Computed values

With DD-RSH-CAM, we obtain for the Ce$_{Al}$ defect in monoclinic ordered Ga$_{0.125}$Al$_{0.875}$N in Cm (an ordered alloy, on the 4b site with 4 N neighbours at a mean 1.89 Å) a nearest-neighbour Ce–N distance, charge state +1 of 2.14 Å, a Δr(Ce) from the lattice site, q = +1 of 0.06 Å, a nearest-neighbour Ce–N distance, charge state 0 of 2.23 Å and a Δr(Ce) from the lattice site, q = 0 of 0.02 Å.